First-principles data

| Compound | Space group | Theory | ν (Hill average) | Longitudinal sound velocity vl (polycrystalline) [km s⁻¹] | Speed of sound (shear waves, polycrystal) [km s⁻¹] | ΘD (elastic) [K] |
|---|---|---|---|---|---|---|
| L12 TiPd₃ | - | rSCAN | 0.295 | 5.632 | 3.035 | 411.2 |
| cubic perovskite BaNbO3 | Pm-3m | PBEsol | 0.277 | 6.805 | 3.779 | 526.0 |